DFT results

Calculations on ZrLiRbF6 in P312 with PET-MAD-S 1.6 (machine-learned potential) yield an enthalpy of formation of -3.7 eV atom⁻¹. Calculations on Y2TeSeH2 in P-6m2 with PET-OMat-S (machine-learned potential) yield an enthalpy of formation of -1.3 eV atom⁻¹. Calculations on TiZnIn2 in P4/mmm with RPA@r2SCAN yield an enthalpy of formation of -0.2 eV atom⁻¹. With r2SCAN+rVV10, we obtain for Ni3Pt5Ir in P31m an enthalpy of formation of -0.1 eV atom⁻¹. With optB88-vdW, we obtain for WNb2HfN4 in Pmm2 (remark: doubtful: it includes the strain energy of another functional's geometry) an enthalpy of formation of -1.3 eV atom⁻¹. With DFT-LDA, we obtain for PbTi10Si in C2/m (remark: doubtful: it includes the strain energy of another functional's geometry) an enthalpy of formation of -0.2 eV atom⁻¹. Calculations on Zn3PbTe4 in P-43m with HSE yield an enthalpy of formation of -0.4 eV atom⁻¹. With optB88-vdW, we obtain for Nb3Pd2 in I4/mmm (remark: doubtful: it includes the strain energy of another functional's geometry) an enthalpy of formation of -0.3 eV atom⁻¹.